RPBE run on Pt monomer on bare NiAl(110), before reaction with the surface (remark: the same calculation in r2SCAN+rVV10 missed its lab check) finished: E_b = E_slab + E_atom − E_slab+atom = 4.73 eV